Simulation summary

Q: What does DFT (r2SCAN) give for kyanite (Al₂SiO₅)?
A: The lattice thermal conductivity along a at 600 K by the Boltzmann equation in r2SCAN is 11.11 W/(m K), the lattice thermal conductivity along b at 600 K by the Boltzmann equation in r2SCAN is 9.86 W/(m K), the lattice thermal conductivity along c at 600 K by the Boltzmann equation in r2SCAN is 11.11 W/(m K), the free path beyond which half of the heat is carried at 600 K by the Boltzmann equation in r2SCAN is 33.0 nm, the mean lattice thermal conductivity with one isotope of each element at 600 K by the Boltzmann equation in r2SCAN is 10.67 W/(m K) and the share of the heat-carrying phonons' scattering that is by four-phonon collisions at 600 K by the Boltzmann equation in r2SCAN is 4.5 %.

Q: What does DFT (r2SCAN) give for AcTaO₄ (space group P2₁/c)?
A: The lattice thermal conductivity along a at 600 K by the Boltzmann equation in r2SCAN is 1.28 W/(m K), the lattice thermal conductivity along b at 600 K by the Boltzmann equation in r2SCAN is 1.76 W/(m K), the lattice thermal conductivity along c at 600 K by the Boltzmann equation in r2SCAN is 1.92 W/(m K), the free path beyond which half of the heat is carried at 600 K by the Boltzmann equation in r2SCAN is 3.8 nm, the mean lattice thermal conductivity with one isotope of each element at 600 K by the Boltzmann equation in r2SCAN is 1.64 W/(m K) and the share of the heat-carrying phonons' scattering that is by four-phonon collisions at 600 K by the Boltzmann equation in r2SCAN is 14.0 %.